- Ni at the Σ5 (210)[001] symmetric tilt grain boundary in fcc Cu, substituting for Cu, 3.5 solute atoms per nm²: PBEsol + Landauer transport (remark: the same calculation in r2SCAN missed its lab check on pure metals' clean boundaries; the solute hardly binds there; the solute's site lies off the boundary plane) specific resistance added to the clean boundary's 0.049 fΩ m², specific resistance 0.189 fΩ m², mean electron reflection probability 18.0 %, Landauer conductance per area 0.9509 ×10¹⁵ S/m²
- bcc Mo Σ7(321)[-111] symmetric tilt GB with C solute, interstitial, 2.69 solute atoms per nm²: LAK + Landauer transport (remark: the same calculation in r2SCAN missed its lab check on pure metals' clean boundaries; the solute changed the boundary's structure; may not be converged) specific resistance added to the clean boundary's 0.082 fΩ m², specific resistance 0.884 fΩ m², mean electron reflection probability 50.3 %, Landauer conductance per area 0.5692 ×10¹⁵ S/m²
- Cu substituting for Sc at the Σ11 (113)[1-10] symmetric tilt grain boundary in L12 Al3Sc, 0.9 solute atoms per nm²: PBEsol + Landauer transport (remark: the same calculation in r2SCAN missed its lab check on pure metals' clean boundaries; may not be converged) specific resistance added to the clean boundary's -0.15 fΩ m², specific resistance 1.57 fΩ m², mean electron reflection probability 47.4 %, Landauer conductance per area 0.3024 ×10¹⁵ S/m²
- P substituting for Al at the Σ5 (310)[001] symmetric tilt grain boundary in CsCl-type RuAl, 3.55 solute atoms per nm²: PBEsol + Landauer transport (remark: the same calculation in r2SCAN missed its lab check on pure metals' clean boundaries; may not be converged) specific resistance added to the clean boundary's 0.26 fΩ m², specific resistance 2.50 fΩ m², mean electron reflection probability 76.7 %, Landauer conductance per area 0.3063 ×10¹⁵ S/m²
- hcp Ru asymmetric 70° GB (10 -6 -4 1)/(8 -6 -2 -9) with interstitial F, site ranked 42 of 79 from the most stable by a learned potential, 0.99 solute atoms per nm²: LAK + Landauer transport (remark: the same calculation in r2SCAN missed its lab check on pure metals' clean boundaries; it moved off that site as it relaxed) specific resistance added to the clean boundary's 0.162 fΩ m², specific resistance 0.927 fΩ m², mean electron reflection probability (incident from the (10 -6 -4 1) grain) 56.8 %, mean electron reflection probability (incident from the (8 -6 -2 -9) grain) 62.0 %, Landauer conductance per area 0.6410 ×10¹⁵ S/m²
- B solutes at the symmetric Σ11 (113)[1-10] tilt boundary in fcc Ir, interstitial, 2.72 solute atoms per nm²: PBEsol + Landauer transport (remark: the same calculation in r2SCAN missed its lab check on pure metals' clean boundaries; may not be converged) specific resistance added to the clean boundary's 0.006 fΩ m², specific resistance 0.284 fΩ m², mean electron reflection probability 36.8 %, Landauer conductance per area 1.296 ×10¹⁵ S/m²
- Ti occupying Ni sites at a symmetric tilt boundary in CsCl-type NiAl (Σ = 5, boundary plane (310), tilt axis [001]), 1.29 solute atoms per nm²: r2SCAN + Landauer transport (remark: this method missed its lab check on pure metals' clean boundaries; what a magnetic solute adds depends strongly on the functional; the functionals differ on the solute's moment; may not be converged) specific resistance added to the clean boundary's 0.347 fΩ m², specific resistance 0.921 fΩ m², mean electron reflection probability 48.0 %, Landauer conductance per area 0.5206 ×10¹⁵ S/m²
- O at the asymmetric 82° grain boundary (-1 3 -2)/(-1 0 1) in C54 TiSi2, lowest arrangement found, 4.97 solute atoms per nm², with a the shortest axis and c the longest: LAK + Landauer transport (remark: the same calculation in r2SCAN missed its lab check on pure metals' clean boundaries; the solute changed the boundary's structure; a lower structure may exist) specific resistance added to the clean boundary's 0.41 fΩ m², specific resistance 2.38 fΩ m², mean electron reflection probability (incident from the (-1 3 -2) grain) 60.0 %, mean electron reflection probability (incident from the (-1 0 1) grain) 60.9 %, Landauer conductance per area 0.2535 ×10¹⁵ S/m²
- O segregated at the fcc Rh Σ5 (210)[001] symmetric tilt GB, interstitial, 6.19 solute atoms per nm²: r2SCAN + Landauer transport (remark: this method missed its lab check on pure metals' clean boundaries; may not be converged) specific resistance added to the clean boundary's 0.205 fΩ m², specific resistance 0.514 fΩ m², mean electron reflection probability 54.8 %, Landauer conductance per area 1.066 ×10¹⁵ S/m²
- interstitial O at the asymmetric 61.9° grain boundary (1 -5 5)/(-7 -1 1) (Σ17) in fluorite CoSi2, site ranked 1 of 77 from the most stable by a learned potential, 0.99 solute atoms per nm²: r2SCAN + Landauer transport (remark: this method missed its lab check on pure metals' clean boundaries; may depend on the cell's size; may not be converged) specific resistance added to the clean boundary's 0.090 fΩ m², specific resistance 3.06 fΩ m², mean electron reflection probability (incident from the (1 -5 5) grain) 71.1 %, mean electron reflection probability (incident from the (-7 -1 1) grain) 70.7 %, Landauer conductance per area 0.2317 ×10¹⁵ S/m²
- Si replacing Ni at a (110) twin boundary in NiSi (MnP-type), 1.47 solute atoms per nm²: PBEsol + Landauer transport (remark: the same calculation in r2SCAN missed its lab check on pure metals' clean boundaries; may not be converged) specific resistance added to the clean boundary's 0.020 fΩ m², specific resistance 1.17 fΩ m², mean electron reflection probability 41.9 %, Landauer conductance per area 0.3583 ×10¹⁵ S/m²